monoclinic Tl3Sr2Li in Cm was studied in Eliashberg theory (on r²SCAN's linear response, with PBEsol's spin-orbit correction), where its r2SCAN λ⟨ω²⟩ with spin-orbit correction where applied equals 72 meV² and its r2SCAN logarithmically averaged phonon energy ħω_log, with the spin-orbit coupling correction if any equals 6.3 meV.
tetragonal Nb5Ba2O9 in P4/mmm was studied in r²SCAN, where its r2SCAN λ⟨ω²⟩ with spin-orbit correction where applied equals 363 meV² and its logarithmic average phonon frequency ω_log equals 33.3 meV.
orthorhombic SnAuCa in Imm2 was studied in Eliashberg theory (on r²SCAN's linear response, with PBEsol's spin-orbit correction), where its r2SCAN λ⟨ω²⟩ with spin-orbit correction where applied equals 66 meV² and its logarithmic average phonon frequency ω_log equals 9.8 meV.
L10 ZnPd was studied in r²SCAN, where its r2SCAN λ⟨ω²⟩ with spin-orbit correction where applied equals 44 meV² and its logarithmic average phonon frequency ω_log equals 13.2 meV.
orthorhombic Y5As4S in Immm was studied in r²SCAN, where its r2SCAN λ⟨ω²⟩ with spin-orbit correction where applied equals 81 meV² and its r2SCAN logarithmically averaged phonon energy ħω_log, with the spin-orbit coupling correction if any equals 20.0 meV.
ThW2SiC in Cmcm was studied in Eliashberg theory (on r²SCAN's linear response, with PBEsol's spin-orbit correction), where its r2SCAN λ⟨ω²⟩ with spin-orbit correction where applied equals 429 meV² and its r2SCAN logarithmically averaged phonon energy ħω_log, with the spin-orbit coupling correction if any equals 19.9 meV.
Within r²SCAN, DyRu2Si2 in I4/mmm is found to have a r2SCAN λ⟨ω²⟩ with spin-orbit correction where applied of 209 meV² and a r2SCAN logarithmically averaged phonon energy ħω_log, with the spin-orbit coupling correction if any of 19.6 meV.
Within Eliashberg theory (on r²SCAN's linear response, with PBEsol's spin-orbit correction), Y6IrCd5 in Immm is found to have a r2SCAN λ⟨ω²⟩ with spin-orbit correction where applied of 55 meV² and a r2SCAN logarithmically averaged phonon energy ħω_log, with the spin-orbit coupling correction if any of 9.4 meV.
Within Eliashberg theory (on r²SCAN's linear response, with PBEsol's spin-orbit correction), fluorite-type platinum dialuminide in Fm-3m is found to have a r2SCAN λ⟨ω²⟩ with spin-orbit correction where applied of 256 meV² and a r2SCAN logarithmically averaged phonon energy ħω_log, with the spin-orbit coupling correction if any of 16.4 meV.
Within r²SCAN, ZrZnAl2 in P4/mmm is found to have a r2SCAN λ⟨ω²⟩ with spin-orbit correction where applied of 141 meV² and a logarithmic average phonon frequency ω_log of 24.8 meV.
Within Eliashberg theory (on r²SCAN's linear response, with PBEsol's spin-orbit correction), LaPtSi2 in Cmcm is found to have a r2SCAN λ⟨ω²⟩ with spin-orbit correction where applied of 224 meV² and a logarithmic average phonon frequency ω_log of 19.6 meV.
Ni2Zn3Ge in Fd-3m was studied in r²SCAN, where its r2SCAN λ⟨ω²⟩ with spin-orbit correction where applied equals 101 meV² and its logarithmic average phonon frequency ω_log equals 14.4 meV.